At the r2SCANh level, Sr4MnSn5O16 [C2/m] (remark: the magnetic order is undecided) shows a magnetic moment per atom of 0.12 μB/atom.
At the vdW-DF3-opt2 level, HfTe2 [P-3m1] shows a magnetic moment per atom of 0.00 μB/atom.
According to r2SCAN, Cu2 Pt1 Sc3 [P3̄m1, no. 164] has a magnetic moment per atom of 0.00 μB/atom.
At the r2SCAN level, Ni5 Si3 Th1 [Pnma, no. 62] shows a magnetic moment per atom of 0.00 μB/atom.